Calculated properties

compound & system & functional & remark & result \\
\hline
anatase TiO2 with 1 Hf for Ti in 8 formula units & (001) film at -2% biaxial strain, space group P-42m & PBEsol & not checked against measurements; its symmetry isn't settled & lowest zone-centre optical mode frequency (24-atom cell, LO–TO splitting neglected) 14 cm⁻¹; frequency of the highest zone-center optical mode (24 atoms per cell, no LO/TO splitting) 874 cm⁻¹ \\
wurtzite-phase Al$_{0.67}$Sc$_{0.33}$N(0001) layer between two platinum (111) contacts held at the same potential & 8 cation planes thick, ordered alloy with zigzag chains of the rarer cation, at -2% biaxial strain, fcc Pt strained to fit the film, abrupt single-domain model & PBEsol with a finer k-mesh on r2SCAN+rVV10 geometries & the same calculation in r2SCAN+rVV10 missed its lab check; includes any change in the interface's bonding & change in electron Schottky barrier height on polarization reversal (P away from minus toward the electrode) -0.39 eV \\
dissociative ionization of gaseous ZnCl(OCH$_{2}$CF$_{3}$) to ZnCl⁺ + OCH$_{2}$CF$_{3}$ + 2e⁻ by electron impact & - & PBE0-D3(BJ)//ωB97X-D3(BJ) & not checked against measurements & thermodynamic energy threshold E$_{thr}$ at 0 K 12.48 eV \\
otherwise H-covered Ge(110) & gain peak (mostly the Ge-H stretch of GeH bonded to three Ge) in the infrared difference spectrum (after less before, reacting groups only, field normal to the surface, 20 cm-1 line width) of the step SiH4(g) → SiH3* + H* (at two bonded surface atoms (bare Ge and bare Ge)), 1.4 nm² cell & r2SCAN+rVV10 & the product may have lower forms & harm. freq. 2044 cm⁻¹ \\
an isolated pair of neutral Ti and Hg atoms & lowest electronic state found & scalar-relativistic r2SCAN & - & E$_{HOMO}$ at R = 0.3 Å -5.39 eV; E$_{HOMO}$ at R = 0.35 Å -5.18 eV; E$_{HOMO}$ at R = 0.4 Å -3.34 eV; E$_{HOMO}$ at R = 0.45 Å -3.18 eV; E$_{HOMO}$ at R = 0.5 Å -3.23 eV; E$_{HOMO}$ at R = 0.6 Å -3.80 eV \\
unpassivated In$_{0.5}$Ga$_{0.5}$As(110) surface & etch step *AsH2 + *AsH → *As + AsH3(g) (AsH3 forming from AsH2 and a neighbouring AsH; once the site has reacted with 3 HF), cell area 1.46 nm² & rev-vdW-DF2//r2SCAN+rVV10 & not checked against measurements; other bonds change too; the alloy is an ordered stand-in; the initial surface may have a lower form & reaction energy to separated products at the most favourable site found 0.95 eV \\
amorphous In-Ga-Zn oxide (In:Ga:Zn = 4:2:3) & O atom (bonded to 2 In and 2 Ga; 3.70 Å from the defect) at an O vacancy holding one H (charge +1; as H on metal; the missing O was bonded to 3 In and 1 Zn; nearest metals In at 2.1 Å, In at 2.3 Å, Zn at 2.3 Å, In at 2.4 Å and Zn at 3.2 Å) & HSE06 on r2SCAN geometries & such values missed their lab check; a learned potential made the glass & electric quadrupole coupling constant C_Q of the O-17 nucleus 3.39 MHz \\
amorphous SiC:H with a hydrogen content of 42 at.% (simulation cell Si$_{40}$C$_{44}$H$_{60}$) & reaction Si-CH3 + H2O → Si-OH + CH4 of one molecule with one Si-CH3 bond, attack at Si in 4-fold C coordination, breaking a typical 1.88 Å bond to C, which has 3 H and 1 Si nearest neighbors and bond angles of 106°, 108° and 120° with that bond & rev-vdW-DF2 on r2SCAN+rVV10 geometries & the same calculation in r2SCAN+rVV10 missed its lab check on reaction energies; the glass is a bond-switching model & net reaction energy (zero at infinitely separated molecule and glass, byproduct evolved as free gas, exothermic negative) -1.15 eV \\